Computed values

film of tetragonal Ga₂AsP (100) [zincblende (110)] on tetragonal CuInS₂ (110); r2SCAN+rVV10; interfacial work of separation: 1.66 J/m2; closest atomic contact across the interface: 2.24 Å; potential step due to the interface dipole: -0.05 eV
Fm-3m KI(110) on Pa-3 PtAs2(110); r2SCAN+rVV10; interfacial work of separation: 0.43 J/m2; minimum distance across the interface d_min: 2.82 Å; interfacial dipole shift: -1.21 eV